{"formula": "dissociative electron capture by gaseous SOF2 to give SOF⁻ and atomic fluorine", "xc": "PBE0-D3(BJ)//ωB97X-D3(BJ)", "remark": "not checked against measurements", "thermochemical reaction threshold ΔE(0 K) [eV]": 2.66}
{"formula": "gas-phase DI process e⁻ + PtO(OH)2 → 2e⁻ + PtO(OH)⁺ + OH", "xc": "PBE0-D3(BJ)//ωB97X-D3(BJ)", "remark": "not checked against measurements", "thermochemical reaction threshold ΔE(0 K) [eV]": 12.10}
{"formula": "gas-phase dissociative ionization e⁻ + ZnCl(NEt2) → ZnCl + NEt2⁺ (rearranged) + 2 e⁻", "xc": "r2SCAN-D4//ωB97X-D3(BJ)", "remark": "not checked against measurements", "thermochemical reaction threshold ΔE(0 K) [eV]": 8.05}
{"formula": "gas-phase dissociative ionization e⁻ + InMe3(SMe2) → InMe2(SMe2)⁺ + CH3 + 2 e⁻", "xc": "B2GP-PLYP-D3(BJ)//ωB97X-D3(BJ)", "remark": "not checked against measurements", "thermochemical reaction threshold ΔE(0 K) [eV]": 7.73}
{"formula": "the gas-phase dissociative electron attachment e⁻ + NO2 → NO + O⁻", "xc": "CCSD(T)//ωB97X-D3(BJ)", "remark": "not checked against measurements", "thermochemical reaction threshold ΔE(0 K) [eV]": 1.62}
{"formula": "gas-phase dissociative electron attachment e⁻ + CoEt(CO)3 → CoEt(CO)2⁻ (rearranged) + CO", "xc": "PBE0-D3(BJ)//ωB97X-D3(BJ)", "remark": "not checked against measurements; the double hybrid and the other functionals disagree", "thermochemical reaction threshold ΔE(0 K) [eV]": 0.13}
{"formula": "the gas-phase dissociative ionization e⁻ + S(OH)(OiPr) → S(OH) + OiPr⁺ (rearranged) + 2 e⁻", "xc": "ωB97M-V//ωB97X-D3(BJ)", "remark": "not checked against measurements", "thermochemical reaction threshold ΔE(0 K) [eV]": 8.38}
{"formula": "ion-pair production in the gas phase (e + AlOF2 → AlF2⁺ + O⁻ + e)", "xc": "CCSD(T)//ωB97X-D3(BJ)", "remark": "not checked against measurements", "thermochemical reaction threshold ΔE(0 K) [eV]": 11.79}
{"formula": "appearance of Cl⁺ from gaseous ZnCl(OH) under electron impact (co-products: Zn(OH) + 2 e⁻)", "xc": "r2SCAN-D4//ωB97X-D3(BJ)", "remark": "not checked against measurements", "thermochemical reaction threshold ΔE(0 K) [eV]": 17.47}
{"formula": "gas-phase dissociative electron attachment e⁻ + AsH(tBu) → AsH + tBu⁻", "xc": "PBE0-D3(BJ)//ωB97X-D3(BJ)", "remark": "not checked against measurements", "thermochemical reaction threshold ΔE(0 K) [eV]": 2.39}
{"formula": "the gas-phase dissociative ionization e⁻ + GaH2(OiPr) → GaH(OiPr) + H⁺ + 2 e⁻", "xc": "CCSD(T)//ωB97X-D3(BJ)", "remark": "not checked against measurements", "thermochemical reaction threshold ΔE(0 K) [eV]": 17.02}
{"formula": "reaction Te(NCO)2(g) + e⁻ → Te(NCO)⁻(g) + NCO(g)", "xc": "ωB97M-V//ωB97X-D3(BJ)", "remark": "not checked against measurements", "thermochemical reaction threshold ΔE(0 K) [eV]": 0.01}
{"formula": "ion-pair production in the gas phase (e + CoCl2(NH2) → CoCl(NH2)⁺ + Cl⁻ + e)", "xc": "r2SCAN-D4//ωB97X-D3(BJ)", "remark": "not checked against measurements; a ground state's spin is unsure", "thermochemical reaction threshold ΔE(0 K) [eV]": 8.21}
{"formula": "appearance of S⁺ from gaseous RuS2 under electron impact (co-products: RuS + 2 e⁻)", "xc": "ωB97M-V//ωB97X-D3(BJ)", "remark": "not checked against measurements; a ground state's spin is unsure", "thermochemical reaction threshold ΔE(0 K) [eV]": 13.78}
{"formula": "the gas-phase dissociative ionization e⁻ + IrH2Cl2 → IrH2Cl + Cl⁺ + 2 e⁻", "xc": "r2SCAN-D4//ωB97X-D3(BJ)", "remark": "not checked against measurements", "thermochemical reaction threshold ΔE(0 K) [eV]": 16.71}
{"formula": "gas-phase dissociative ionization e⁻ + CF3C≡CH → CF2CCH + F⁺ + 2 e⁻", "case": "parent molecule: 3,3,3-trifluoropropyne", "xc": "PBE0-D3(BJ)//ωB97X-D3(BJ)", "thermochemical reaction threshold ΔE(0 K) [eV]": 22.14}